[rev-vdW-DF2] Hf(NH2)Cp2Cl adsorbed on Hf/N-terminated HfN(100): longest C-C bond length in the adsorbate = 1.48 Å, hafnium–hydrogen bond length in the adsorbate = 2.14 Å, carbon–hydrogen bond length in the adsorbate = 1.16 Å, hafnium–chlorine bond length in the adsorbate = 2.60 Å, hafnium–nitrogen bond length in the adsorbate = 2.22 Å
[r2SCAN] Zr-doped Σ9 (114)[1-10] symmetric tilt grain boundary of fcc Cu, substitutional at the most open Cu site, one solute per 1.08 nm² (remark: this method missed its lab check): E_seg relative to a substitutional site in bulk Cu (negative if bound) = -0.95 eV
[HSE06] hexagonal lanthanum oxide, H_i-Sr_La, ground-state structure at each charge state q (remark: the pair may not be bound; not checked against measurements): (2-/0) defect level above the top of the valence band = 3.51 eV, rate of change with pressure of E_T − E_V for the (0/-2) level = 5 meV/GPa, pressure coefficient of the (0/-2) transition level relative to the conduction band, as depth below the CBM = 0 meV/GPa
[HSE06] w-aluminum nitride, vanadium substitutional on Al, charge -1, spin 3/2, about C1 symmetry, nucleus: Al with 4 N at 1.84 to 1.91 Å, 3.14 Å from the atom with the most spin (remark: the isotropic part lacks core polarization): ²⁷Al isotropic hyperfine coupling constant = 5.38 MHz, ²⁷Al anisotropic hyperfine constant b (A∥ = a + 2b) = 0.48 MHz
[HSE06 on r2SCAN geometries] In-Ga-Zn oxide (amorphous, 3:1:1 metal atomic ratio), In atom (neighbours O at 2.06, 2.13, 2.13, 2.14 and 2.23 Å; nearest metal In at 3.14 Å; 2.22 Å from the defect) at an O vacancy (charge +2; the missing O was bonded to 2 In and 1 Ga; nearest metals Ga at 2.1 Å, In at 2.2 Å, In at 2.3 Å, In at 3.1 Å and Zn at 3.4 Å) (remark: such values missed their lab check, which had only other elements; a learned potential made the glass): ¹¹⁵In C_Q = 313 MHz, EFG asymmetry parameter η = 0.74
[HSE06 ΔSCF on r2SCAN geometries] In-Ga-Zn oxide (amorphous, 2:3:1 metal atomic ratio), Ga atom (with a share of the trapped electrons; neighbours O at 1.84, 1.90 and 1.91 Å; nearest metal Ga at 2.43 Å; 4.59 Å from the defect) at an O vacancy holding one H (charge -1; as H on metal; the missing O was bonded to 2 In and 1 Ga; nearest metals In at 1.6 Å, Ga at 2.4 Å, In at 2.4 Å, Ga at 2.8 Å and Zn at 3.1 Å) (remark: not checked against measurements; a learned potential made the glass; metals trap two of the electrons, and in HSE06 such forms are almost never as stable as charge +1; without the cell's charged background, about 0.2 eV higher per unit of positive charge): Ga 2p XPS binding energy shift vs. the mean over Ga atoms in the defect-free film = -0.46 eV
[PBEsol on r2SCAN geometries] palladium silicide (P-62m), dissolved Bi, chemical potentials bounded by the elemental phases or spontaneous vacancy formation, competing compounds not considered (remark: the same calculation in r2SCAN missed its lab check; this route is in doubt): equilibrium activation energy Q for diffusion via Pd vacancies in the Pd-rich limit, measured from its lowest-energy site = 5.49 eV, equilibrium E_a for Pd-vacancy-assisted diffusion from the ground-state site, Si-rich = 1.46 eV
[detailed balance with unit sticking on optB88-vdW//rev-vdW-DF2] adsorbed SiH3CH3 on silicon-terminated MoSi2(10-11) (hexagonal polymorph) (remark: the same calculation in rev-vdW-DF2 missed its lab check on binding energies): log10(k_des/s⁻¹) at 200 °C = 11.0, log10(k_des/s⁻¹) at 300 °C = 11.6, log10(k_des/s⁻¹) at 400 °C = 11.9
[optB88-vdW//rev-vdW-DF2] TiSi2(s) formation via TiI4(g) + 4 SiH2Cl2(g) → TiSi2(s) + 2 SiI2(g) + 8 HCl(g) (remark: this method missed its lab check, putting depositions too far uphill): electronic energy change of the reaction, ΔE = 9.39 eV, Δ_rG at 200 °C, p_i = 1 bar for every gas = 6.05 eV, Δ_rG at 300 °C, p_i = 1 bar for every gas = 5.40 eV, Δ_rG at 400 °C, p_i = 1 bar for every gas = 4.75 eV
[HSE06 ΔSCF] (111)Si/SiO2 structure, Si atom (bonded to 4 Si at 2.31 to 2.35 Å; 4.0 Å from the defect's centre; 4.2 Å into the Si from the interface) at a Si vacancy (charge 0; 0.9 Å into the Si from the interface) in a stack (remark: atoms' shifts narrowly missed their lab check; one small model of the interface; the frozen core made Si's shifts 12% too large in test molecules): XPS binding-energy shift of Si 2p from the same atom's defect-free value = -0.17 eV
[ωB97M-V//ωB97X-D3(BJ)] gas-phase abstraction Rh(EtCp)(chd) + F → Rh(cyclo[C(CHCH3)CHCHCHCH])(chd) + HF, chd: 1,3-cyclohexadiene (remark: this method missed its lab check on transition metals' reaction enthalpies): ΔH_rxn at 298 K = -186.9 kJ/mol, reaction free energy ΔG at 100 °C and 1 bar = -199.8 kJ/mol, reaction free energy ΔG at 200 °C and 1 bar = -203.2 kJ/mol, reaction free energy ΔG at 300 °C and 1 bar = -206.7 kJ/mol, reaction free energy ΔG at 400 °C and 1 bar = -210.1 kJ/mol
[HSE06//r2SCAN+rVV10] N-covered InP(110) at a coverage of 1.4 N atoms/nm², starting from the clean surface, reaction 1/2 N2(g) → N(surface), A = 1.47 nm² per surface cell (remark: r2SCAN+rVV10 missed its lab check on metals; a rebuilt layer, which a real surface needn't reach; this coverage is unstable against its neighbours, or a lower structure was missed): mean differential reaction energy over the range from zero to this coverage = 0.84 eV
[HSE06] InAlP2 (P-4m2), point defect Na_Al (remark: a further charge may be stable): lowest thermodynamically stable charge state = -2 e
[binary-encounter-Bethe (BEB) theory on G0W0 levels//ωB97X-D3(BJ)] gaseous Si(OMe)2, name: dimethoxosilicon (remark: not checked against measurements): total electron-impact ionization cross section at 10 eV = 0.114 Å², total electron-impact ionization cross section at 12 eV = 0.551 Å², total electron-impact ionization cross section at 15 eV = 1.80 Å², total electron-impact ionization cross section at 20 eV = 4.41 Å², total electron-impact ionization cross section at 30 eV = 8.39 Å², total electron-impact ionization cross section at 50 eV = 11.8 Å²
[HSE06] HZO (Pc), Ti_Hf-Al_Zr, polar orthorhombic phase, Hf and Zr in alternate (001) planes, charge -2, spin 1/2, about C1 symmetry, nucleus: Al with 6 O at 1.91 to 2.12 Å, part of the defect, 4.11 Å from the atom with the most spin (remark: the isotropic part lacks core polarization): smallest-magnitude principal value of the ²⁷Al hyperfine tensor = 0.00 MHz, ²⁷Al principal hyperfine constant A_ii (middle in magnitude) = -0.06 MHz, largest-magnitude principal value of the ²⁷Al hyperfine tensor = 0.86 MHz
[r2SCAN] amorphous In-Ga-Zn oxide (In:Ga:Zn = 1:3:6), O atom (neighbours Ga at 1.89 Å (which has 5 O), Ga at 1.90 Å (3 O), In at 2.16 Å (6 O), Zn at 2.32 Å (5 O); 3.0 Å from the defect) at an O vacancy with one H 2.3 Å away (charge 0; as H on metal; the missing O was bonded to 1 Ga and 2 Zn; the metals nearest to the vacant site are Ga at 1.7 Å, Zn at 1.8 Å, Zn at 2.2 Å, Zn at 2.6 Å and Ga at 3.2 Å) (remark: not checked against measurements; a learned potential made the glass; this form is never the stable one in HSE06): contact hyperfine parameter for O-17 = -39.9 MHz, ¹⁷O hyperfine tensor eigenvalue closest to zero = -33.1 MHz, oxygen-17 principal hyperfine parameter A of intermediate magnitude = -33.2 MHz, largest-magnitude principal value of the ¹⁷O hyperfine tensor = -53.4 MHz
[r2SCAN on r2SCAN+rVV10 geometries] a-Ta2O5 (4.7 OH/nm²), surface O atom (bonded to Ta, and to Hf of the adsorbate; level with the adsorbate-free surface's top heavy atom) beside the adsorbed product of the step O-H* + O-Hf(NEtMe)3* → (O)2Hf(NEtMe)2* + HNEtMe (earlier: Hf(NEtMe)4 binds at O-H and loses NEtMe as HNEtMe), surface coverage 0.79 nm⁻² (remark: one small patch, and a learned potential made the glass; the surface is metastable, as it has a lower form; the product may have lower forms): net Bader charge of the oxygen atom in the ground state = -1.17 e, net Bader charge of the core-ionized oxygen atom, core-hole charge included = -0.71 e
[r2SCAN] tantalum nitride (P-6m2), cleavage through a sheet of Re on Ta sites in the (10-10) plane, WC-type lattice, Re density 2.95 nm⁻² or 1 in 4 primitive plane cells, charge-neutral cell, cut between atomic layers 1.70 Å apart, exposing N on one side and Ta on the other (remark: not checked against measurements; r2SCAN probably overstates the clean faces' magnetism; the clean faces are a reconstruction, which may need heat to form): change in relaxed work of separation per Re atom (bulk-to-surface segregation energy, negative if embrittling) = -1.04 eV, relative change in relaxed cleavage energy compared with the pristine crystal = -11.8 %, relaxed W_sep (total for the two surfaces) = 3.68 J m-2
[binary-encounter-Bethe (BEB) theory on G0W0 levels//ωB97X-D3(BJ)] gaseous SnH2(OH), name: dihydrido(hydroxo)tin (remark: not checked against measurements): E(σ_max) for electron-impact ionization = 68 eV
[DD-r2SCAN] C (Fd-3m), vanadium (V, which isn't a vacancy) on C's site, net spin 0 μB at charge +1 and 1 μB at charge 0: (0/+) defect level above the top of the valence band = 1.39 eV, (0/+) defect level below the bottom of the conduction band = 4.20 eV
[r2SCAN] tantalum phosphide (I41md), free-standing 1.57 nm diameter [110] nanowire, periodic Ta29P29 cell of 58 atoms, current parallel to the wire, at 300 K (remark: not checked against measurements; partly reconstructed from the ideal cut; magnetic here, unlike the bulk, perhaps spuriously; another spin state competes): ballistic quantum conductance at ΔE_F = -0.2 eV = 4.38 G₀, ballistic quantum conductance at ΔE_F = -0.1 eV = 3.93 G₀, ballistic quantum conductance at ΔE_F = +0.1 eV = 5.29 G₀, ballistic quantum conductance at ΔE_F = +0.2 eV = 5.90 G₀
[HSE06+D3(BJ)//r2SCAN+rVV10] Sn_6/ML-MoSe2 (ML = monolayer), lowest-energy isomer identified, without surface reaction (remark: the same calculation in r2SCAN+rVV10 missed its lab check): energy per atom to break the cluster up completely into isolated adatoms on the surface = 1.55 eV, per-atom atomization energy of the supported cluster, to free atoms and the bare surface = 2.87 eV, ΔE of fission into supported clusters of size 4 and 2 = 2.25 eV
[a mean-field microkinetic model on optB88-vdW//rev-vdW-DF2 (worse than guessing on published processes)] thermal ALD of Ti5Si3 on Si/Ti-terminated Ti5Si3(0001) from TiCpCl3, then SiH3N(CH3)2, doses: 10 Pa for 2 s then 100 Pa for 10 s, with 5 s purges (remark: this model missed its lab check; the model has no sink for the precursor's carbon, so any that stays limits growth; no growth of Ti5Si3, with solid TiH2 favoured; that may be false, as this functional puts deposition too far uphill): net Si gain per ALD cycle at a substrate temperature of 100 °C = 0.00 atoms/nm², net Ti gain per ALD cycle at a substrate temperature of 100 °C = 0.00 atoms/nm²
[r2SCAN] InAs (F-43m) with a substitutional antimony concentration of 1.1×10²¹ cm⁻³ (6.25% of the arsenic sublattice), ordered doping with neutral centers, lattice parameters constrained to undoped r2SCAN+rVV10 values, excluding spin-orbit coupling (remark: not checked against measurements): host-band free-carrier density normalised to the dopant density = 0.00
[HSE06] cubic yttrium oxide (Ia-3), H_i-Ca_Y, charge -1, spin 1/2, on the Y site with 6 O at a mean 2.28 Å, about C1 symmetry, nucleus: O with 4 Y at 2.26 to 2.31 Å and 1 H at 2.51 Å, 2.51 Å from the atom with the most spin (remark: this charge is never the stable one): ¹⁷O A-tensor eigenvalue of smallest magnitude = -6.35 MHz, oxygen-17 hyperfine interaction tensor eigenvalue with the middle absolute value = -6.51 MHz, largest-magnitude principal value of the ¹⁷O hyperfine tensor = -32.2 MHz, core-polarization contribution to the ¹⁷O isotropic hyperfine coupling constant = 7.12 MHz
[rev-vdW-DF2] solid Bi(iPr)3, molecular crystal, space group Pc, 2 formula units per primitive cell (remark: this method missed its lab check on differences between like compounds; this functional's sublimation energies depend on the pseudopotentials): enthalpy of sublimation at 298 K = 79.2 kJ/mol
[r2SCAN+rVV10 on rescaled rev-vdW-DF2 geometries] Pd in place of one Ta atom 0.8 Å below the Si-terminated TaSi2(10-12) surface (remark: the same calculation in rev-vdW-DF2 missed its lab check on pure metals): E_sub (Pd replacing Ta, solid Pd and Ta as references) = 0.70 eV, energy of the impurity at this site relative to the same kind of site 4.2 Å deep (negative means more stable here) = -1.39 eV
[r2SCAN] Ir_i in amorphous ZrO2, Fermi energy at midgap (remark: not checked against measurements; a learned potential made the glass): lowest-energy charge state = 1 e
[ωB97X-D3(BJ)] gaseous Y(vinyl)3⁻, doublet, anion of: trivinylyttrium: distance from the Y centre to the nearest ligand C atom = 2.371 Å, max. central atom-ligand distance d(Y-C) = 2.396 Å, smallest C–Y–C bond angle = 108 °, maximum bond angle θ(C-Y-C) = 111 °
[RPBE] gallium arsenide (F-43m), ordered alloy with Se on 1 of 8 As sites, F-43m Ga8As7Se simulation cell, zero net charge: average lattice parameter a referred to the host unit cell = 5.863 Å
[RPBE at r2SCAN's lattice] c-indium oxide, N_O-Ga_In, charge 0, C1 symmetry, atom: the defect's N, with 1 Ga, 3 In and 1 O as neighbours: Einstein wavenumber ν̃_E in the stiffest direction with the remaining atoms held fixed = 570 cm⁻¹
[harmonic transition-state theory on RPBE//rev-vdW-DF2] Mo(NH2)(CO)4* → Mo(CO)4* + NH2* on the Mo/N-terminated β-Mo2N(001) surface (remark: a bond is so stretched that an adsorbate may be little more than its pieces; a ligand is bound by another atom than usual): log10 k_b (s⁻¹ per site, unit coverages) at 300 °C = 13.1